Computed values

- InGaPSb in P3m1, (11-20) surface, 6.3 Å film: PBEsol ⟨dNN⟩ 2.490 Å, film thickness t from the outermost nuclear positions 5.121 Å, shortest interatomic distance d_min 2.343 Å
- Sn2Ge3S2Te3(0 1 0) surface in No. 8, 4.1 Å thick film: PBEsol ⟨dNN⟩ 2.635 Å, film thickness t from the outermost nuclear positions 2.343 Å, shortest interatomic distance d_min 2.380 Å
- Al2PSb(11-20) surface in No. 156, 18.4 Å thick film: r2SCAN ⟨dNN⟩ 2.434 Å, film thickness t from the outermost nuclear positions 17.50 Å, shortest interatomic distance d_min 2.303 Å
- Al3Cu(0 1 0) surface in No. 12, 8.4 Å thick film: PBEsol ⟨dNN⟩ 2.586 Å, film thickness t from the outermost nuclear positions 6.878 Å, shortest interatomic distance d_min 2.474 Å
- In2Te2S in Cm, (010) surface, 4.3 Å film: PBE ⟨dNN⟩ 2.554 Å, film thickness t from the outermost nuclear positions 3.132 Å, shortest interatomic distance d_min 2.422 Å
- ZrTiN2 in R-3m, (10-10) surface, 3.6 Å film: PBE ⟨dNN⟩ 2.047 Å, film thickness t from the outermost nuclear positions 4.056 Å, shortest interatomic distance d_min 1.945 Å
- MnP-type ZrTe(1 0 0) surface, 14.8 Å thick film: PBE ⟨dNN⟩ 2.906 Å, film thickness t from the outermost nuclear positions 14.32 Å, shortest interatomic distance d_min 2.858 Å
- SnHfPtSe6, sheet: PBEsol ⟨dNN⟩ 2.577 Å, thickness between the outermost atoms 3.297 Å, unit-cell parameter a 3.737 Å, b-axis lattice constant 18.74 Å, avg. distance from Pt to its 6 NNs 2.533 Å, avg. distance from Hf to its 6 NNs 2.666 Å
- CuLiS(1 0 1) surface in No. 131, 6.4 Å thick film: PBEsol ⟨dNN⟩ 2.307 Å, film thickness t from the outermost nuclear positions 4.848 Å, shortest interatomic distance d_min 2.244 Å
- Al4NiRu(11-20) surface in No. 166, 4.0 Å thick film: PBEsol ⟨dNN⟩ 2.385 Å, film thickness t from the outermost nuclear positions 2.202 Å, shortest interatomic distance d_min 2.367 Å
- Ga2InAl2P3As2(0 1 0) surface in No. 8, 8.0 Å thick film: PBE ⟨dNN⟩ 2.400 Å, film thickness t from the outermost nuclear positions 6.883 Å, shortest interatomic distance d_min 2.342 Å
- Ru2CrLi(1 1 0) surface in No. 225, 8.2 Å thick film: PBE (remark: doubtful) ⟨dNN⟩ 2.483 Å, film thickness t from the outermost nuclear positions 8.471 Å, shortest interatomic distance d_min 2.364 Å
- GaSb(0 0 1) surface in No. 205, 7.5 Å thick film: PBE ⟨dNN⟩ 2.659 Å, film thickness t from the outermost nuclear positions 6.251 Å, shortest interatomic distance d_min 2.648 Å
- Zr2W2S6TeSe, nanosheet: PBEsol ⟨dNN⟩ 2.473 Å, thickness between the outermost atoms 3.525 Å, unit-cell parameter a 6.721 Å, b-axis lattice constant 11.84 Å, avg. distance from Se to its 3 NNs 2.606 Å, avg. distance from Te to its 3 NNs 2.801 Å
- In2PAs(11-20) surface in No. 156, 6.3 Å thick film: PBEsol ⟨dNN⟩ 2.552 Å, film thickness t from the outermost nuclear positions 4.800 Å, shortest interatomic distance d_min 2.499 Å
- BiSrBa(0 1 0) surface in No. 44, 10.6 Å thick film: PBE ⟨dNN⟩ 3.486 Å, film thickness t from the outermost nuclear positions 9.631 Å, shortest interatomic distance d_min 3.295 Å
- MnP-type PdSi(1 0 0) surface, 8.3 Å thick film: PBEsol ⟨dNN⟩ 2.399 Å, film thickness t from the outermost nuclear positions 7.255 Å, shortest interatomic distance d_min 2.357 Å
- YNi2Ge2 in I4/mmm, (100) surface, 6.1 Å film: PBE ⟨dNN⟩ 2.447 Å, film thickness t from the outermost nuclear positions 4.458 Å, shortest interatomic distance d_min 2.266 Å
- SnHfS4, slab model of the (110) surface, ~8 Å thick ({100} of the parent cubic lattice), outermost S replaced by Se: PBEsol ⟨dNN⟩ 2.453 Å, thickness between the outermost atoms 6.148 Å, distance from a substituted site to the nearest host atom in the film 2.513 Å
- AlAsN2O in Cc, (010) surface, 8.7 Å film: PBEsol ⟨dNN⟩ 1.728 Å, film thickness t from the outermost nuclear positions 7.359 Å, shortest interatomic distance d_min 1.662 Å
- B27 FeB(0 0 1) surface, 6.0 Å thick film: PBE ⟨dNN⟩ 1.897 Å, film thickness t from the outermost nuclear positions 4.916 Å, shortest interatomic distance d_min 1.670 Å
- GaP(0001) surface in No. 166, 6.4 Å thick film: PBE ⟨dNN⟩ 2.277 Å, film thickness t from the outermost nuclear positions 6.094 Å, shortest interatomic distance d_min 2.277 Å
- AlIn2As2Sb(1 0 0) surface in No. 44, 6.5 Å thick film: PBE ⟨dNN⟩ 2.617 Å, film thickness t from the outermost nuclear positions 5.121 Å, shortest interatomic distance d_min 2.475 Å
- MoTiC(11-20) surface in No. 156, 4.5 Å thick film: PBE ⟨dNN⟩ 2.039 Å, film thickness t from the outermost nuclear positions 3.003 Å, shortest interatomic distance d_min 2.003 Å
- WCoP(0 1 0) surface in No. 62, 5.6 Å thick film: PBE ⟨dNN⟩ 2.283 Å, film thickness t from the outermost nuclear positions 4.218 Å, shortest interatomic distance d_min 2.203 Å
- BiPbAg2Li4(11-20) surface in No. 160, 11.8 Å thick film: PBEsol ⟨dNN⟩ 2.757 Å, film thickness t from the outermost nuclear positions 10.07 Å, shortest interatomic distance d_min 2.660 Å
- MgSb2O6 in P42/mnm, (100) surface, 4.7 Å film: r2SCAN ⟨dNN⟩ 1.926 Å, film thickness t from the outermost nuclear positions 4.452 Å, shortest interatomic distance d_min 1.859 Å
- WGeSi, (001) film, about 12 Å thick ({101} on the underlying tetragonal axes), with Pd for the outermost Ge: PBEsol ⟨dNN⟩ 2.583 Å, thickness between the outermost atoms 11.10 Å, distance from a substituted site to the nearest host atom in the film 2.638 Å
- Hf4ZrSe10 in C2/m, sheet, 1 layer: r2SCAN+D3(BJ) ⟨dNN⟩ 2.666 Å, thickness between the outermost atoms 3.126 Å, unit-cell parameter a 3.765 Å, b-axis lattice constant 32.55 Å
- 1T-PtSSe, nanosheet, 3 monolayers: PBE+D3(BJ) ⟨dNN⟩ 2.449 Å, thickness between the outermost atoms 12.13 Å, average interlayer distance d 4.794 Å
- B2 AuMg(1 1 0) surface, 4.7 Å thick film: PBE ⟨dNN⟩ 2.800 Å, film thickness t from the outermost nuclear positions 2.373 Å, shortest interatomic distance d_min 2.800 Å
- B2 CoSi(1 1 0) surface, 11.7 Å thick film: PBEsol ⟨dNN⟩ 2.330 Å, film thickness t from the outermost nuclear positions 9.915 Å, shortest interatomic distance d_min 2.266 Å